{"formula": "indium lithium sulfide (InLiS)", "sg": "R-3m, no. 166", "xc": "DFT-PBEsol", "volume [Å³ per atom]": 23}
{"formula": "Co3Pt2Fe3 intermetallic", "sg": "R-3m, no. 166", "xc": "DFT-HSE06", "density of states within about 0.2 eV of the Fermi level [states/eV per atom]": 0.367, "spin polarisation near the Fermi level [%]": -34.57, "largest spin moment on one atom [μB]": 3.446}
{"formula": "SrMgPF", "sg": "P4/nmm, no. 129", "xc": "rev-vdW-DF2", "remark": "without LO-TO splitting", "highest zone-center phonon frequency [cm⁻¹]": 384}
{"formula": "NbIr2Al", "sg": "Fm-3m", "xc": "SCAN", "remark": "doubtful: it includes the strain energy of another functional's geometry", "formation energy [eV per atom]": -0.7}